Crystal  Space group  Case  Method  Remark  Calculated band gap [eV]  experiment
Ti<sub>3</sub>Ru<sub>5</sub>  Im-3m  -  LDA  -  0.00  -
Pb<sub>3</sub>SiGe<sub>4</sub>  P3m1  +1.5% uniaxial strain along [1-100], other dimensions held  PBEsol  -  0.00  -
Mg2SSe  P3m1  -  LDA  -  2.50  -
vanadium phosphide  Fm-3m  -  HSEsol  doubtful  0.00  -
gallium(III) sulfide  Imm2  at 6 GPa  GW (G0W0 from PBE)  -  2.61  Ga2S3 (Cc) at ambient pressure: band gap = 3.2 eV
Sn<sub>3</sub>SSe<sub>5</sub>  -  isolated sheet  HSE03  -  1.34  -
In<sub>2</sub>B<sub>4</sub>N<sub>5</sub>P  P3m1  -  rev-vdW-DF2  -  0.00  -
Tl2ClI  Amm2  -  optB88-vdW  -  1.53  -